We ran DD-RSH-CAM on Ba on Al's site in alpha-Al2O3 (space group R-3c) (remark: this charge state isn't settled) and found that its nearest-neighbour distance d_NN of Ba (neighbour: O), charge +3 is 2.17 Å and its distance of the Ba atom from the lattice site, charge +3 is 0.69 Å.
When Ba(Hf) in HZO (space group P-1) (alloy with an ordered atomic arrangement) is calculated with DD-RSH-CAM (remark: this charge state isn't settled), the nearest-neighbour distance d_NN of Ba (neighbour: O), charge -2 is 2.33 Å and the distance of the Ba atom from the lattice site, charge -2 is 0.23 Å.